Simulation summary

| Crystal | Symmetry | Case | experimental value | Functional | Remark | Result |
|---|---|---|---|---|---|---|
| KC4H4O5N2SF·H2O | P-1 | - | - | GW (G0W0@r²SCAN) | - | calculated energy band gap 7.84 eV |
| BaMgF$_{4}$ | #15 | - | BaMgF4 (orthorhombic, Cmc21): shear modulus = 33.18 GPa (293 K, Hill average of measured single-crystal constants, ultrasonic pulse) | r2SCAN | - | modulus of rigidity 26 GPa; modulus of elasticity in tension 70 GPa |
| Fe$_{2}$WO$_{6}$ | #136 | - | - | r²SCAN+U | - | calculated E$_{g}$ (direct) 2.34 eV |
| Tl$_{2}$HgSnSe$_{4}$ | #121 | - | - | r²SCAN+rVV10 | - | modulus of rigidity 15 GPa; modulus of elasticity in tension 38 GPa |
| KRuO$_{4}$ | #88 | - | - | PBEsol+DMFT at 600 K | - | spectral weight on magnetic ions normalised to the total at the poorer edge of the DMFT energy gap, assigned 0 if there is no gap or a broad band sets it 0.00 % |
| Li$_{2}$PbF$_{6}$ | #162 | - | - | r2SCAN | - | bulk modulus 63 GPa |
| BaZnO2 | P3121 | - | - | r2SCAN | - | bulk modulus 93 GPa |
| ordered Mg$_{0.5}$Hg$_{0.5}$Te | #122 | (100) facet | - | r2SCAN | - | γ$_{surf}$ 0.27 J/m2 |
| ordered GaSb$_{0.25}$As$_{0.75}$ | #215 | - | - | r²SCAN+rVV10 | - | bulk modulus 69 GPa |
| CaCu$_{3}$Ni$_{4}$O$_{12}$ | #204 | - | - | r2SCAN | - | magnetization M 0.15 μB/atom |
| TcFe$_{3}$Si$_{8}$ | #123 | - | - | r2SCAN | - | crystallographic density D$_{x}$ 5.19 g/cm^3; decomposition energy (negative if stable) 150 meV/atom; cohesive energy 4.99 eV per atom; DOS at E$_{F}$ 0.36 per eV per atom |
| LaCo$_{9}$Si$_{4}$ | #140 | (110) facet | - | r2SCAN | - | γ$_{surf}$ 2.11 J/m2 |
| Tm$_{2}$NiSn$_{6}$ | #65 | - | - | r²SCAN+rVV10 | - | mean atomic volume 23.2 Å^3/atom |
| Ca$_{8}$Bi$_{4}$H$_{2}$O | #139 | - | - | r²SCAN+rVV10 | - | calculated E$_{g}$ (direct) 1.17 eV |
| Ag2Cr2O7 | P-1 | - | - | G0W0 with spin-orbit coupling | - | calculated energy band gap 2.41 eV |
| defect chalcopyrite ZnGa$_{2}$Se$_{4}$ | - | - | density = 5.21 g/cm³ (defect chalcopyrite, structure uncertain) | r2SCAN | - | crystallographic density D$_{x}$ 5.10 g/cm^3; cohesive energy 3.24 eV per atom |
| RuAsSe | #14 | - | - | r2SCAN | - | magnetization M 0.00 μB/atom |
| VTcOF$_{5}$·4H$_{2}$O | #4 | - | - | r²SCAN+U+rVV10 | the magnetic order is undecided | magnetization M 0.05 μB/atom |
| Os$_{2}$Al$_{3}$ | #139 | - | - | r2SCAN | - | magnetization M 0.00 μB/atom |
| Al7BN8 | Cm | - | - | r2SCAN | - | mean atomic volume 9.8 Å^3/atom |
| HoAl | #63 | - | - | r2SCAN | - | enthalpy of formation -0.45 eV per atom |
| Bi$_{2}$ZnO$_{5}$ | #61 | - | - | a photovoltaic cell's simulation (drift-diffusion, with HSE06's gap and AMSET on r²SCAN's bands) | - | monochromatic cell efficiency η at 638 nm 19.7 %; fill factor under 638 nm laser illumination 66 %; J$_{sc}$/P$_{in}$ (638 nm laser) 341 mA/W; open-circuit voltage under 638 nm laser illumination 0.88 V |
| V$_{4}$AlC$_{3}$ MAX phase | - | (10$\bar{1}$2) facet | - | r2SCAN | - | work function 3.80 eV |
| Li$_{2}$NbO$_{3}$ | #71 | - | - | the RPA on the volume (on r²SCAN's orbitals) | - | RPA atomic volume 9.17 Å^3/atom |